Simulation summary

RhPd4Ni4(110) (No. 139), 11.2 Å thick; WC; net magnetic moment μ 0.6 μB/atom